First-principles data

formula & space group & case & theory & remark & volume that one added Co atom takes up [Å³] \\
\hline
Ca2NiPtP2 & Pmc21, #26 & interstitial cobalt (Co_i) & r2SCAN & with one Ni atom pushed out of its site & 3.2 \\